DFT results

Compound	System	Functional	Remark	Nuclear quadrupole coupling constant C_Q of ¹⁷O [MHz]
amorphous phase of InGaZnO$_4$ (270 K/ps quench)	O atom (bonded to 3 In and 1 Zn; 3.52 Å from the defect) at interstitial H (charge +1; as a hydroxyl; nearest metals Zn at 2.2 Å, Ga at 2.4 Å, Zn at 2.6 Å, Zn at 2.7 Å and In at 2.7 Å)	LAK on r2SCAN geometries	such values missed their lab check; a learned potential made the glass	-1.74